Calculated properties

crystal  system  method  remark  result
monatomic hydrogen adsorbed on the (111) facet of Al3Sc terminated by both Al and Sc after adsorption of 6.9 scandium atoms per square nanometer  1.16 nm² cell  optB88-vdW//rev-vdW-DF2  the same calculation in rev-vdW-DF2 missed its lab check on clean surfaces; the program warned about an electronic state  ΔE_form, H2(g) reference -1.15 eV; E_ads − E_ads(clean surface), positive if weaker -0.72 eV
adsorbate cyclo[CH(SiI)CHCHCHCH] on a CoSi2(110) slab with Co and Si both in the terminating layer  -  optB88-vdW//rev-vdW-DF2  the same calculation in rev-vdW-DF2 missed its lab check  formation energy relative to HI(g), SiH4(g), CH4(g) and H2(g) 3.59 eV